[PBEsol on HSE06 geometries] α-Al2O3, Ni interstitial, charge +2, spin 1, about S6 symmetry, nucleus: O with 4 Al at 1.90 to 2.08 Å and 1 Ni at 1.97 Å, 1.97 Å from the atom with the most spin, mean of 6 alike: isotropic ¹⁷O hyperfine coupling a = -20.3 MHz, axial ¹⁷O hyperfine coupling b (A∥ = a + 2b) = -8.28 MHz, quadrupole coupling eQVzz/h of ¹⁷O = 2.18 MHz, net spin on the atom (in its Voronoi cell) = 0.084 electrons
[r2SCAN ΔSCF on r2SCAN+rVV10 geometries] hydroxylated bixbyite In2O3(111) substrate with 3.4 × 10¹⁴ bridging OH groups/cm², surface O atom (bonded to 3 In, and to In of the adsorbate; 0.4 Å below the adsorbate-free surface's top heavy atom) beside the adsorbed product of the step O-H* + InMe3 → O-InMe2* + CH4, adsorbed at a surface density of 0.56 × 10¹⁴ per cm² (remark: its lab check passed, but had no case like this; the product may have lower forms): core-level O 1s binding energy (from the vacuum level of the adsorbate-free surface, calibrated to one measured line) = 534.00 eV, core-level O 1s binding-energy shift (relative to the substrate's own line) = 0.13 eV, initial-state part of the O 1s shift (relative to the substrate's own line) = 0.07 eV, final-state (screening) part of the O 1s shift (relative to the substrate's own line) = 0.06 eV
[HSE] h-BN, Si substituting for B, at the measured lattice, charge 0, spin 1/2, about C3v symmetry, nucleus: N with 3 B at 1.45 Å, 3.08 Å from the atom with the most spin: isotropic ¹⁴N hyperfine coupling a = 15.6 MHz, axial ¹⁴N hyperfine coupling b (A∥ = a + 2b) = 3.73 MHz, quadrupole coupling eQVzz/h of ¹⁴N = -0.20 MHz, field-gradient asymmetry η = 0.00, net spin on the atom (in its Voronoi cell) = 0.085 electrons, net s spin on the atom (in its PAW sphere) = 0.006 electrons
[r2SCAN with semicore states] amorphous phase of In-Ga-Zn-O with 3:1:1 cation stoichiometry, O atom (bonded to 4 In at 2.13 to 2.35 Å), non-defective cell, melt-quench realization 8 (remark: such values missed their lab check; a learned potential made the glass): quadrupole coupling C_Q of ¹⁷O = 2.61 MHz
[B2GP-PLYP-D3(BJ)//ωB97X-D3(BJ)] gaseous Co2(CO)8, name: dicobalt octacarbonyl (remark: not checked against measurements): anion vertical detachment energy = 2.62 eV
[r²SCAN] interstitial C atom close to the interface between SiO2 and 4H-SiC(1-100), 6.2 Å into the 4H-SiC from interface 2, bonded to 1 C + 2 Si at charge +2, bonded to 4 Si at charge -2, Fermi level at the VBM of 4H-SiC, against graphite (remark: one site in one model; not checked against measurements): formation energy (charge +2) = 4.71 eV, formation energy (charge +1) = 5.16 eV, formation energy (charge 0) = 6.28 eV
[RPBE] interstitial F at the Σ3 (112)[1-10] symmetric tilt grain boundary in CsCl-type IrAl, one solute atom per 0.88 nm² (remark: not checked against measurements): segregation energy from an interstitial site in bulk IrAl (negative if bound) (most stable site) = -1.94 eV
[PBEsol on HSE06 geometries] beta-Ga2O3 (space group C2/m), Ca–Sn complex (Ca_Ga–Sn_Ga), charge +1, spin 1/2, on the Ga site with 6 O at a mean 2.00 Å and the Ga site with 6 O at a mean 2.00 Å, about C1 symmetry, nucleus: Ga with 4 O at 1.81 to 1.90 Å, 1.9 Å from the atom with the most spin (remark: the isotropic part lacks core polarization): isotropic ⁶⁹Ga hyperfine coupling a = -54.0 MHz, axial ⁶⁹Ga hyperfine coupling b (A∥ = a + 2b) = 1.58 MHz
[r2SCAN+rVV10] SiO2(101) (α-cristobalite, single SiOH: 4.9 nm⁻²), O atom (in FeHO; bonded to H and Fe; accepting an H bond from O) of the adsorbed product of the step O-Fe(C5H5)* + H2O → O-Fe(OH)* + CpH (earlier: FeCp2 binds at O-H and loses Cp as CpH), adsorbed at a surface density of 0.61 × 10¹⁴ per cm² (remark: the product may have lower forms): bond length O-H = 0.96 Å, bond length O-Fe = 1.83 Å, hydrogen-bond length from H to its acceptor (accepted from O) = 1.61 Å, height above the adsorbate-free surface's top heavy atom = 1.5 Å
[PBE0-D3(BJ)//ωB97X-D3(BJ)] bimolecular gas-phase insertion step SiCl2 + YCl3 → Y(SiCl3)Cl2 (remark: the same calculation in ωB97M-V missed its lab check on transition metals' reaction enthalpies; a species has a lower isomer; the bond is only partly broken in the product): reaction enthalpy at 298 K = -96.4 kJ/mol
[GGA-PBEsol] (0001) face of beta-Si3N4 carrying 6.0 NH2 sites and 6.0 NH sites per nm², band of the rock of NH2 bonded to Si (the lower in wavenumber of 2 such; one mode per cell) at the reacting site after the step N-MoF5* + N2H4 → N-MoF4(NHNH2)* + HF (earlier: MoF6 binds at N-H and loses F as HF; one surface proton had also moved), cell covering 1.5 square nanometres (remark: not checked against measurements; the product may have lower forms): infrared intensity (per cell, field normal to the surface) = 0.5 km/mol
[RPBE] lone Y ad-atom on Rh(100) (remark: the same calculation in r2SCAN+rVV10 missed its lab check on metal adatoms): adsorption energy from the free atom (negative if bound) = -6.063 eV